First-principles data

GeO2Zn (space group No. 156) by DFT-LDA -> electron band mass 0.36 m₀
Mg2ZnO3 (space group P-6m2), +1% biaxial strain in the (0001) plane by r2SCAN meta-GGA -> electron band mass 0.33 m₀
LaLuTa2O8 (space group C2) by DFT-LDA -> electron band mass 1.41 m₀
AlInN3Y (space group No. 44) by r2SCAN meta-GGA -> electron band mass 0.19 m₀
CaCu2O4 (space group No. 88), -1.5% biaxial strain in the (001) plane by BLYP+D3 -> electron band mass 2.71 m₀
NaLiTa2O6 (space group R3), -3% biaxial strain in the (10-10) plane by AM05 (remark: doubtful) -> electron band mass 0.70 m₀
Al2GaInO6 (space group No. 146), -2.4% biaxial strain in the (0001) plane by SCAN -> electron band mass 0.34 m₀
N11Na3V6 (space group No. 100) by GGA-PBEsol -> electron band mass 1.41 m₀
InScO3 (space group P63/mmc), +1.5% biaxial strain in the (0001) plane by rev-vdW-DF2 -> electron band mass 0.29 m₀
MgO6Ta2 (space group No. 136), +1.6% uniaxial strain along [001], other dimensions held by GGA-PBEsol (remark: doubtful: the k-points may have missed a band edge, or a crossing of bands) -> electron band mass 1.34 m₀
AlGa5N6 (space group No. 8) by PBEsol+D3(BJ) -> electron band mass 0.18 m₀
GaInO6Y2 (space group No. 187), -1% uniaxial strain along [1-100] by GGA-PBEsol -> electron band mass 0.37 m₀